Computed values

Crystal; Symmetry; Functional; Result
Sc2Mo2C3; C2/m; r2SCAN; "density 5.79 g cm⁻³; decomposition energy (negative if stable) -65 meV/atom; atomization energy per atom 6.55 eV atom⁻¹; Fermi-level density of states 0.32 per eV per atom"
Gd2CrTaO7; Imma; r²SCAN+U; "density 8.07 g cm⁻³; decomposition energy (negative if stable) 46 meV/atom"
I2NbSe2; C2/m; r²SCAN+D4; "density 5.43 g cm⁻³; decomposition energy (negative if stable) -25 meV/atom"
O4SeZr; P212121; r²SCAN+D4; "density 4.33 g cm⁻³; decomposition energy (negative if stable) 51 meV/atom"
KAl2SnBi3; R3m; r2SCAN; "density 5.64 g cm⁻³; decomposition energy (negative if stable) 43 meV/atom; atomization energy per atom 2.72 eV atom⁻¹"
NaO6ScSe2; P-3; r²SCAN+rVV10; "density 3.51 g cm⁻³; decomposition energy (negative if stable) 84 meV/atom; atomization energy per atom 4.60 eV atom⁻¹"
Ba6O21SbTlZr6; R-3; r2SCAN; "density 6.60 g cm⁻³; decomposition energy (negative if stable) -2 meV/atom; atomization energy per atom 6.45 eV atom⁻¹"
Cs2TeO3; P-3; r2SCAN; "density 4.59 g cm⁻³; decomposition energy (negative if stable) -122 meV/atom; atomization energy per atom 3.64 eV atom⁻¹"
O11Sc2Si4; C2/c; r2SCAN; "density 3.22 g cm⁻³; atomization energy per atom 6.67 eV atom⁻¹"
CaHfZrN3; C2/m; PBEsol; "density 7.94 g cm⁻³; decomposition energy (negative if stable) 11 meV/atom; Fermi-level density of states 0.20 per eV per atom"
TaVMoSi6; P2; r2SCAN; "density 6.81 g cm⁻³; decomposition energy (negative if stable) 31 meV/atom; atomization energy per atom 5.56 eV atom⁻¹; Fermi-level density of states 0.36 per eV per atom"
Ga2O4V; Imma; r2SCAN; "density 5.80 g cm⁻³; decomposition energy (negative if stable) 73 meV/atom; atomization energy per atom 5.24 eV atom⁻¹; Fermi-level density of states 0.11 per eV per atom"